Crystal & Space group & measured & Method & Formation energy [eV/atom] \\
\hline
HoIr2 & Fd-3m & - & r2SCAN+D4 & -0.91 \\
rock-salt TmAs & Fm-3m & formation enthalpy -72.8 kcal/mol (NaCl structure) & optB88-vdW & -1.59 \\
monoclinic ZnB₁₂O₁₄(OH)₁₀ & P2₁/c & - & rev-vdW-DF2 & -2.02 \\
CsSmGeSe4 & P212121 & - & r2SCAN+D3 & -1.37 \\